phosphorus segregated at the W(001)∥TiN(001) coincidence interface, substituting on the most compressed W site, one solute atom per 0.80 nm², matched at 8:9 surface cells, rotated by 45°, TiN strained by -0.2% and -0.2% / DFT-r2SCAN (remark: not checked against measurements; an idealized interface, with no sites tried inside the TiN) / ΔE_seg (bulk W substitutional reference, negative = exothermic segregation) -2.92 eV
Si-doped Σ19 (116)[1-10] symmetric tilt grain boundary in bcc W, one solute atom per 0.62 nm² / DFT-r2SCAN (remark: this method missed its lab check) / solute segregation energy to the lowest-energy site from a substitutional site in bulk W (negative if bound) -2.26 eV